First-principles data

With GGA-PBEsol, we obtain for tetragonal BaGa2IrPt (space group P4/nmm) a mean atomic volume of 20 Å3/atom. Calculations on Al at the Si position (Al_Si) in tetragonal Pd5SiSn (space group P4/mmm) (1 out of 4) with HSE12s yield a density of states within about 0.4 eV of the Fermi energy of 0.182 states/eV per atom.